DFT results

## SnMoS₄ (Cm, #8), nanosheet, 2-layer slab
r²SCAN results
density of electronic states g(E) within roughly 0.2 eV on either side of the Fermi level: 0.304 states/eV per atom

## FeIr₃ (Pm-3m, #221), (1 1 1)-oriented surface, 8.7 Å thick film
GGA-PBE results
remark: doubtful
density of electronic states g(E) within roughly 0.2 eV on either side of the Fermi level: 1.315 states/eV per atom

## marcasite FeTe₂ (Pnnm, #58), (0 1 0)-oriented surface, 9.4 Å thick film
r²SCAN results
remark: doubtful
density of electronic states g(E) within roughly 0.2 eV on either side of the Fermi level: 0.524 states/eV per atom

## β-Sn-type InSb, (1 0 0)-oriented surface, 8.7 Å thick film
GGA-PBEsol results
density of electronic states g(E) within roughly 0.2 eV on either side of the Fermi level: 0.511 states/eV per atom

## wilkmanite (Ni₃Se₄), (0 0 1)-oriented surface, 15.8 Å thick film
GGA-PBEsol results
density of electronic states g(E) within roughly 0.2 eV on either side of the Fermi level: 0.621 states/eV per atom

## RuCoNi (P2₁/m, #11), (0 0 1)-oriented surface, 12.3 Å thick film
r2SCAN+rVV10 results
density of electronic states g(E) within roughly 0.2 eV on either side of the Fermi level: 1.233 states/eV per atom
spin polarization near E_F: -28.53 %
maximum spin magnetic moment on a single atom: 1.998 Bohr magnetons

## HfTiSi₄ (Amm2, #38), (0 1 0)-oriented surface, 5.4 Å thick film
GGA-PBE results
density of electronic states g(E) within roughly 0.2 eV on either side of the Fermi level: 0.828 states/eV per atom

## HfTi₃N₄ (C2/m, #12), (0 1 0)-oriented surface, 7.6 Å thick film
LDA results
density of electronic states g(E) within roughly 0.2 eV on either side of the Fermi level: 0.554 states/eV per atom

## TaW (Cmmm, #65), (1 0 0)-oriented surface, 4.9 Å thick film
r²SCAN results
density of electronic states g(E) within roughly 0.2 eV on either side of the Fermi level: 1.234 states/eV per atom

## Ni2Ge (Pnma), (010) surface, 5.8 Å film
GGA-PBE results
density of electronic states g(E) within roughly 0.2 eV on either side of the Fermi level: 0.749 states/eV per atom

## PtSeTe (P3m1, #156)
GGA-PBEsol results
density of electronic states g(E) within roughly 0.2 eV on either side of the Fermi level: 0.334 states/eV per atom
average Fermi velocity: 5.462 10⁵ m/s

## MgIn₃ (I4/mmm, #139), (1 0 0)-oriented surface, 9.2 Å thick film
GGA-PBE results
density of electronic states g(E) within roughly 0.2 eV on either side of the Fermi level: 0.499 states/eV per atom

## WSi₂, (110)-oriented slab, ~9 Å thick
LDA results
density of electronic states g(E) within roughly 0.2 eV on either side of the Fermi level: 0.494 states/eV per atom

## ScInNb₂S₄Se₄ (Cm, #8), nanosheet, 2-layer slab
PBE+D3(BJ) results
density of electronic states g(E) within roughly 0.2 eV on either side of the Fermi level: 0.176 states/eV per atom

## IrCo₂Pt (I-4m2, #119), (1 0 0)-oriented surface, 3.7 Å thick film
GGA-PBEsol results
density of electronic states g(E) within roughly 0.2 eV on either side of the Fermi level: 1.569 states/eV per atom
spin polarization near E_F: -47.17 %
maximum spin magnetic moment on a single atom: 2.033 Bohr magnetons

## MnCoPtNi (Pmm2)
GGA-PBEsol results
density of electronic states g(E) within roughly 0.2 eV on either side of the Fermi level: 1.133 states/eV per atom
average Fermi velocity: 2.297 10⁵ m/s
spin polarization near E_F: -14.86 %
maximum spin magnetic moment on a single atom: 3.200 Bohr magnetons

## NbPS (Immm, #71), (0 0 1)-oriented surface, 18.0 Å thick film
r²SCAN results
density of electronic states g(E) within roughly 0.2 eV on either side of the Fermi level: 0.398 states/eV per atom

## NbMn (R-3m, #166), (10-10)-oriented surface, 3.4 Å thick film
LDA results
remark: doubtful
density of electronic states g(E) within roughly 0.2 eV on either side of the Fermi level: 1.342 states/eV per atom

## MnFeAl₂ (P4/mmm, #123), (1 1 0)-oriented surface, 4.0 Å thick film
GGA-PBEsol results
density of electronic states g(E) within roughly 0.2 eV on either side of the Fermi level: 0.739 states/eV per atom
spin polarization near E_F: -21.54 %
maximum spin magnetic moment on a single atom: 2.693 Bohr magnetons

## Zr₆CN₅ (C2/m, #12), (1 0 0)-oriented surface, 9.8 Å thick film
GGA-PBE results
remark: doubtful: the k-mesh, or the interpolation on it, may be too coarse
density of electronic states g(E) within roughly 0.2 eV on either side of the Fermi level: 0.377 states/eV per atom

## Ti (Fm-3m), (110) surface, 5.7 Å film
rev-vdW-DF2 results
density of electronic states g(E) within roughly 0.2 eV on either side of the Fermi level: 1.785 states/eV per atom

## tetrataenite (NiFe), (1 0 1)-oriented surface, 16.5 Å thick film
GGA-PBE results
density of electronic states g(E) within roughly 0.2 eV on either side of the Fermi level: 0.776 states/eV per atom
spin polarization near E_F: -56.44 %
maximum spin magnetic moment on a single atom: 2.814 Bohr magnetons

## Ti₃Ta₂NbC₆ (C2/m, #12), (1 0 0)-oriented surface, 4.7 Å thick film
GGA-PBE results
density of electronic states g(E) within roughly 0.2 eV on either side of the Fermi level: 0.486 states/eV per atom

## dhcp Al (P6₃/mmc, #194)
LDA results
density of electronic states g(E) within roughly 0.2 eV on either side of the Fermi level: 0.393 states/eV per atom
average Fermi velocity: 12.89 10⁵ m/s

## TiTaGe2Si2 (F222), (110) surface, 8.4 Å film
LDA results
density of electronic states g(E) within roughly 0.2 eV on either side of the Fermi level: 0.623 states/eV per atom

## ZrS (P4/nmm, #129)
GGA-PBEsol results
density of electronic states g(E) within roughly 0.2 eV on either side of the Fermi level: 0.646 states/eV per atom

## Heusler MnRh2Sn (Fm-3m)
r²SCAN results
density of electronic states g(E) within roughly 0.2 eV on either side of the Fermi level: 0.297 states/eV per atom
average Fermi velocity: 6.180 10⁵ m/s
spin polarization near E_F: 57.04 %
maximum spin magnetic moment on a single atom: 3.992 Bohr magnetons

## HfSnS₂Se₂ (Cm, #8), nanosheet, 2-layer slab
GGA-PBEsol results
density of electronic states g(E) within roughly 0.2 eV on either side of the Fermi level: 0.180 states/eV per atom

## hexagonal TaSi₂, (0001)-oriented surface, 6.6 Å thick film
vdW-DF-cx results
density of electronic states g(E) within roughly 0.2 eV on either side of the Fermi level: 0.860 states/eV per atom

## Nb, (110) film, about 9 Å thick, with Au for the outermost Nb
LDA results
density of electronic states g(E) within roughly 0.2 eV on either side of the Fermi level: 0.910 states/eV per atom

## TaPbSe₂ (P-6m2, #187), (11-20)-oriented surface, 6.8 Å thick film
AM05 results
remark: doubtful
density of electronic states g(E) within roughly 0.2 eV on either side of the Fermi level: 0.333 states/eV per atom

## CoAg (R-3m, #166), (11-20)-oriented surface, 9.5 Å thick film
r²SCAN results
density of electronic states g(E) within roughly 0.2 eV on either side of the Fermi level: 0.604 states/eV per atom
spin polarization near E_F: -57.26 %
maximum spin magnetic moment on a single atom: 2.065 Bohr magnetons